Calculated properties

- pair of neutral Mo and Hf atoms in vacuum, lowest electronic state found, unrestricted calculation: scalar-relativistic r2SCAN difference between the numbers of majority- and minority-spin electrons at 1.4 Å 0.00, difference between the numbers of majority- and minority-spin electrons at 1.5 Å 0.00, difference between the numbers of majority- and minority-spin electrons at 1.6 Å 2, difference between the numbers of majority- and minority-spin electrons at 1.8 Å 2, difference between the numbers of majority- and minority-spin electrons at 2 Å 2